DFT results

Ce2Sb in I4/mmm, (211) slab; DFT (r2SCAN); surface energy: 0.89 J/m²
CaMgBi in Pnma; Meep, on r²SCAN+rVV10; contrast of the mask's dense lines: 93.4 %; mask's difference in best focus between two pitches: 15.5 nm
Y4TaN5 in I4; DFT (r2SCAN); theoretical band gap: 0.00 eV
Ni2TiSi in P63/mmc; DFT (r2SCAN); energy of formation: -0.70 eV per atom
Sc5AsTe5 in C2/m; DFT (r2SCAN); phonon-limited resistivity at 300 K along the best direction in r2SCAN: 35.72 μΩ cm
Ti2TaSb2 in P4/mbm; DFT (r2SCAN); density: 8.94 g/cm³; energy above competing phases: 233 meV/atom; cohesive energy: 4.72 eV/atom; states at Fermi level: 0.66 per eV per atom
NaLuO2 in R-3m; Boltzmann equation in the hybrid HSE06; share of the lattice thermal conductivity that is tunnelling between modes at 300 K by the Boltzmann equation in HSE06: 1.89 %; ratio of the best direction's lattice thermal conductivity to the worst's at 300 K by the Boltzmann equation in HSE06: 2.92; lattice thermal conductivity in its worst direction at 300 K by the Boltzmann equation in HSE06: 4.36 W/(m K); mean width of the phonons, as a share of their frequency, at 300 K by the Boltzmann equation in HSE06: 2.45 %; mean lattice thermal conductivity in HSE06 at 300 K: 9.93 W/(m K)
Nb2CH in P3m1; DFT (r2SCAN); volume: 11.1 Å³ per atom
Sc2SiS in R-3m; DFT (r2SCAN); bulk modulus: 86 GPa
RbAuS3 in C2/c, (110) slab; r²SCAN+rVV10; surface energy: 0.26 J/m²
Tl2Te3 in C2/c; DFT (r2SCAN); shear modulus: 9 GPa; Young's modulus: 23 GPa
HgBeTe2 in I-42d; hybrid DFT (HSE06); theoretical least direct gap: 1.89 eV
BaSn3O4 in P-62c; DFT (r2SCAN); electronic permittivity by r2SCAN: 5.49
La2Co2AlC in Immm; DFT (r2SCAN); largest atomic moment: 0.72 μB; magnetisation: 0.00 T; size of the spin polarisation at Fermi level: 0.00 %; lead of parallel spins over the best other order: -13 meV per magnetic atom
ScTi9N9 in P-1; DFT (r2SCAN); ratio of the second-greatest to the greatest of the three principal plasma energies: 0.92; share of sunlight that a flat surface absorbs: 33 %; transmittance of daylight through a film 10 nm thick: 39 %; plasmonic quality −ε1/ε2 at 633 nm: 0.90; reflectance at 633 nm: 67 %; contrast of the reflectance between polarisations at 633 nm: 4 points
rock-salt LaBi, NSP calculation; DFT (r2SCAN); density: 7.82 g/cm³; cohesive energy: 4.42 eV/atom; states at Fermi level: 0.066 per eV per atom